{"compound": "amorphous Hf-Si-Ta-O (cation ratio Hf:Si:Ta = 56:32:12)", "method": "r²SCAN+rVV10", "remark": "a learned potential made the glass", "density [g/cm³]": 6.669, "Young's modulus [GPa]": 99.881, "mean coordination of the cations": 5.323, "mean bond length [Å]": 1.966, "formation energy [eV/atom]": -3.341}
{"compound": "amorphous Al80B20 oxynitride with 13% N", "method": "r²SCAN+rVV10", "remark": "a learned potential made the glass", "density [g/cm³]": 2.991, "Young's modulus [GPa]": 153.320, "mean coordination of the cations": 4.220, "mean bond length [Å]": 1.757, "formation energy [eV/atom]": -2.815}
{"compound": "amorphous Si62B32Sr6 oxide", "method": "r²SCAN+rVV10", "remark": "a learned potential made the glass", "density [g/cm³]": 2.275, "Young's modulus [GPa]": 46.122, "mean coordination of the cations": 3.816, "mean bond length [Å]": 1.650, "formation energy [eV/atom]": -2.852}
{"compound": "amorphous Sb12Te78S10", "method": "r²SCAN+rVV10", "remark": "a learned potential made the glass", "density [g/cm³]": 5.584, "Young's modulus [GPa]": 19.870, "mean coordination": 2.327, "mean bond length [Å]": 2.801, "formation energy [eV/atom]": 0.059}
{"compound": "amorphous Si22.8Al9.4Zr7.1O34.6N26.1", "method": "r²SCAN+rVV10", "remark": "a learned potential made the glass", "density [g/cm³]": 3.388, "Young's modulus [GPa]": 155.883, "mean coordination of the cations": 4.393, "mean bond length [Å]": 1.838, "formation energy [eV/atom]": -2.254}
{"compound": "amorphous Ge34Si23Se43", "method": "r²SCAN+rVV10", "remark": "a learned potential made the glass", "density [g/cm³]": 4.147, "Young's modulus [GPa]": 38.271, "mean coordination": 3.127, "mean bond length [Å]": 2.399, "formation energy [eV/atom]": -0.134}
{"compound": "amorphous Zr55Hf19Si16Ti10 oxide", "method": "r²SCAN+rVV10", "remark": "a learned potential made the glass", "density [g/cm³]": 5.631, "Young's modulus [GPa]": 128.436, "mean coordination of the cations": 6.065, "mean bond length [Å]": 2.058, "formation energy [eV/atom]": -3.512}
{"compound": "amorphous Al/In/Zn-doped SnO2 (7 cation % Al, 7 cation % In and 7 cation % Zn)", "method": "r²SCAN+rVV10", "remark": "a learned potential made the glass", "density [g/cm³]": 6.41}
{"compound": "amorphous antimony-selenium (42 at.% Sb and 58 at.% Se)", "method": "r²SCAN+rVV10", "remark": "a learned potential made the glass", "density [g/cm³]": 5.234, "Young's modulus [GPa]": 19.650, "mean coordination": 2.576, "mean bond length [Å]": 2.655, "formation energy [eV/atom]": -0.179}
{"compound": "amorphous Sn31Zn30In26Ga13 oxide", "method": "r²SCAN+rVV10", "remark": "a learned potential made the glass", "density [g/cm³]": 6.347, "Young's modulus [GPa]": 112.400, "mean coordination of the cations": 5.279, "mean bond length [Å]": 2.066, "formation energy [eV/atom]": -1.752}
{"compound": "amorphous iron-zirconium-tantalum-silicon (59 at.% Fe, 17 at.% Zr, 9 at.% Ta and 15 at.% Si)", "method": "r2SCAN", "remark": "a learned potential made the glass", "density [g/cm³]": 8.036, "mean coordination": 12.32, "mean bond length [Å]": 2.726, "formation energy [eV/atom]": -0.115}
{"compound": "amorphous Si-Y-O (cation ratio Si:Y = 59:41)", "method": "a learned potential", "density [g/cm³]": 3.502, "number density [atoms/nm³]": 72.128, "mean coordination of the cations": 5.042}
{"compound": "amorphous Sn-Ga-Zn-O (cation ratio Sn:Ga:Zn = 52:40:8)", "method": "r²SCAN+rVV10", "remark": "a learned potential made the glass", "density [g/cm³]": 6.191, "Young's modulus [GPa]": 130.025, "mean coordination of the cations": 5.368, "mean bond length [Å]": 2.010, "formation energy [eV/atom]": -1.825}
{"compound": "amorphous arsenic-antimony-selenium (35 at.% As, 14 at.% Sb and 51 at.% Se)", "method": "a learned potential", "density [g/cm³]": 4.578, "number density [atoms/nm³]": 32.997, "mean coordination": 2.542}
{"compound": "amorphous zirconium-titanium-silicon (75 at.% Zr, 18 at.% Ti and 7 at.% Si)", "method": "r2SCAN", "remark": "a learned potential made the glass", "density [g/cm³]": 6.098, "mean coordination": 12.097, "mean bond length [Å]": 3.120, "formation energy [eV/atom]": -0.014}
{"compound": "amorphous arsenic-tellurium (39 at.% As and 61 at.% Te)", "method": "a learned potential", "density [g/cm³]": 5.463, "number density [atoms/nm³]": 30.730, "mean coordination": 2.589}